r2SCAN predicts that AlGa₂P₂Sb (space group Cm) (biaxial ε∥ = -1%, (100) plane) (remark: doubtful) has a mean electronic dielectric constant ε∞ of 10.12 and a polarization-averaged long-wavelength refractive index of 3.181. LDA+U gives RaSrMgMoO₆ (space group F4̄3m) (remark: doubtful) a harmonic average of the effective mass of holes over crystal directions of 1.620 m_0.